Simulation summary

Q: What does anisotropic Eliashberg theory in r2SCAN give for tetragonal BaNi2P2 (space group I4/mmm) (spin-orbit: if heavy)?
A: The superconducting transition temperature from anisotropic Eliashberg theory in r2SCAN, including any correction for spin-orbit coupling is 3.7 K.

Q: What does G0W0 from r2SCAN (with r2SCAN's spin-orbit coupling added) give for monoclinic Mo2SiSe2S4 (space group Pc)?
A: The calculated G0W0+SOC direct band gap is 2.00 eV and the calculated offset of the smallest direct gap above the band gap in G0W0 with SOC is 0.00 eV.

Q: What does HSE06 hybrid DFT give for monoclinic Cs3Na2TlV2O8 (space group Pm)?
A: The calculated energy gap is 5.28 eV.

Task: estimate the r2SCAN meta-GGA result for the (100) surface of Os8Al4Ge3Si6 (space group C2/c) (remark: may be polar).
Answer: surface energy γ 2.31 J m-2